Crystal, Space group, System, Functional, Remark, Result
gaseous CuCp(C2Me2), -, name: (2-butyne)(cyclopentadienyl)copper, ωB97X-D3(BJ), -, shortest distance from the central copper atom to a ligand carbon atom 2.004 Å; max. central atom-ligand distance d(Cu-C) 2.236 Å; C2Me2-Cu-Cp angle 179 degrees
a-SiO2 functionalized with OH at 4.1 groups/nm², -, "surface O atom (bonded to Si, and to Si of the adsorbate; 0.4 Å below the adsorbate-free surface's top heavy atom) beside the adsorbed product of the step O-SiMe2(NMe2)* + H2O → O-SiMe2(OH)* + HNMe2 (earlier: SiMe2(NMe2)2 binds at O-H and loses NMe2 as HNMe2), coverage 0.69 × 10¹⁴ cm⁻²", r2SCAN ΔSCF on r2SCAN+rVV10 geometries, "its lab check passed, but had no case like this; one small patch, and a learned potential made the glass; the surface is metastable, as it has a lower form; the product may have lower forms", O 1s XPS peak position on a binding-energy scale zeroed at the adsorbate-free surface's vacuum level and calibrated with one measured line 537.80 eV; O 1s core-level shift with respect to the substrate line -0.40 eV; initial-state component of the O 1s binding energy shift with respect to the substrate line -0.47 eV; final-state component of the O 1s CLS (referenced to the substrate line) 0.07 eV
gas-phase dissociative electron attachment e⁻ + Al(vinyl)Cl → Al(vinyl)⁻ + Cl, -, -, r2SCAN-D4//ωB97X-D3(BJ), not checked against measurements, "Eth (thermochemical, 0 K) 3.49 eV"
m-HfO2(010) with TiN(001) top and bottom electrodes and 7.5 additional O atoms per nm², -, N atom (bonded to 5 Ti at 1.89 to 2.33 Å and 1 Al at 2.28 Å; bonded to the added Al; 0.3 Å into the electrode from the electrode's outer plane) at Al on N's site (in the electrode's outer plane) in a stack, r2SCAN, one small model of the interface; includes a wider rearrangement of the stack; atoms move off their sites, Bader charge on N in the ground state -1.76 e
monoclinic HfO2, P21/c, "interstitial O, in its lowest form at each charge", DD-r2SCAN, not checked against measurements, "Ω_rel at q = 0 3.1 Å^3; dE_f/dε for biaxial strain in the (001) plane, tension positive, q = 0 -29 meV/%; strain derivative of the defect formation energy under uniaxial tension along [100], charge state 0 3 meV/%"
elementary step CH3CH(CH3)NCHCNC(CH2)CH2* + * → CH3CH(CH2)NCHCNC(CH2)CH2* + H* on Ni(111), -, -, r2SCAN+rVV10//rev-vdW-DF2, the same calculation in rev-vdW-DF2 missed its lab check; its magnetic state may differ from rev-vdW-DF2's, "ETS − EIS, with the adsorbed reactant as initial state 0.78 eV"
acetic acid on clean Ir(111), -, "intact molecule, surface coverage 0.98 nm^-2", r2SCAN+rVV10 in VASP, this method missed its lab check, "energy of adsorption, negative when adsorption is favorable -0.99 eV"
freestanding (001)-oriented rutile SnO2 (P42/mnm) film 5 cation layers thick, -, pristine surface, HSE06 on r2SCAN+rVV10 geometries, not checked against measurements; the k-mesh can miss a band edge, electron affinity measured from the bulk EC to the mean of the two surface vacuum levels 4.64 eV